Simulation summary

Ni₅Sc₆Zn [Cmmm] was studied in r²SCAN (remark: metallic, and in good metals electrons carry most of the heat), where its K/μ equals 2.34, its longitudinal sound velocity equals 5.64 km s⁻¹, its shear sound velocity equals 2.94 km s⁻¹, its average elastic wave velocity v_m equals 3.29 km s⁻¹, its Debye characteristic temperature equals 389 K and its minimum phonon thermal conductivity equals 1.0 W/m-K.